r²SCAN predicts that the (105) facet of ordered MgSe$_{0.8}$S$_{0.2}$ (Immm, #71) (Mg$_{5}$Se$_{4}$S-terminated, with Mg$_{5}$Se$_{4}$S beneath, from the bulk band edges) has an E$_{vac}$ − E$_{CBM}$ of 2.70 eV.
HSE06 predicts that the (010) facet of euclase (BeAlSiO$_{4}$(OH)) (BeOH-terminated, with O beneath, from the bulk band edges) has an E$_{vac}$ − E$_{CBM}$ of 0.69 eV.
HSE06 on a learned potential's paths gives aluminum diffusing interstitially in chalcopyrite Ga$_{0.5}$Al$_{0.5}$As (ion charge: 3, path: the easiest) a diffusion barrier of 1.01 eV.
r²SCAN gives the (10$\bar{1}$0) facet of LaYPt$_{2}$Ga$_{2}$ (P$\bar{3}$m1, #164) (terminated by a half layer of LaY, with PtGa beneath) a surface energy γ of 1.48 J/m^2.
HSE06 predicts that the (110) facet of MgCrO$_{4}$ (C2/m, #12) (terminated by a half layer of O, with a half layer of O and Cr beneath, from the bulk band edges) has an ionization potential (IP) of 9.38 eV.
r²SCAN predicts that the (101) facet of SrGaH$_{5}$ (Pnma, #62) (terminated by a half layer of H, with 2 H, GaH, a half layer of H and Ga beneath) has a surface energy γ of 0.22 J/m^2.
HSE06 predicts that the (100) facet of beta-Bi$_{2}$O$_{3}$ (O-terminated, with Bi and O beneath, from the bulk band edges) has an ionization potential (IP) of 6.22 eV.
r2SCAN with HSE06 band edges gives YWB$_{4}$ (Pbam, #55) a Fermi-level limit for hole doping measured upward from the top of the valence band of -1.66 eV and an n-type pinning energy below the conduction band minimum of -1.12 eV.
r2SCAN with HSE06 band edges gives V$_{\mathrm{Zn}}$ in ordered Mg$_{0.5}$Zn$_{0.5}$S (Pmc2$_{1}$, #26) (remark: further charges may be stable) a (3+/2+) triple donor level above the valence band of 0.28 eV, a (3+/2+) triple donor level below the conduction band of 3.60 eV, a (2+/0) transition level above the valence band of 0.80 eV, a (2+/0) transition level below the conduction band of 3.08 eV, a (-/2-) double acceptor level above the valence band of 1.90 eV and a (-/2-) double acceptor level below the conduction band of 1.98 eV.
r²SCAN predicts that the (010) facet of Li$_{2}$Nd$_{2}$Ge$_{3}$ (Cmcm, #63) (terminated by a half layer of Nd, with 2 Ge beneath) has a vacuum work function of 2.14 eV.
HSE06 predicts that V$_{\mathrm{Mg}}$ in ordered Mg$_{0.2}$Cd$_{0.8}$Te (I$\bar{4}$m2, #119) (remark: further charges may be stable) has a (2+/0) transition level above the valence band of 0.32 eV, a (2+/0) transition level below the conduction band of 1.54 eV, a (0/2-) transition level above the valence band of 0.63 eV and a (0/2-) transition level below the conduction band of 1.23 eV.
r²SCAN predicts that a randomly substituted solid solution of BAs$_{0.762}$P$_{0.238}$O$_{4}$ (I$\bar{4}$, #82) has an alloy formation energy relative to the end members of 2.0 meV per atom, an Ω (regular solution model) of 0.065 eV per shared site, a theoretical density of 3.44 g/cm^3 and a relative excess volume V^E/V$_{Vegard}$ of 0.0 %.